First-principles data

Compound  Space group  System  Theory  Magnetization M [μB/atom]
rhombohedral indium gallium titanium antimonide (InGa3TiSb5)  R3m  in the unit cell of InGa3AlSb5  HSE06  0.10